| formula | space group | system | theory | result |
|---|---|---|---|---|
| MgCdZnHgS4 | Pmm2, No. 25 | lattice parameters set to MgCdZnHgSe4 values | SCAN+rVV10 | calculated electronic band gap 1.08 eV |
| CoPt2 | I4/mmm, No. 139 | (001)-plane biaxial strain: +2% | r2SCAN | magnetic moment 0.93 Bohr magnetons per atom |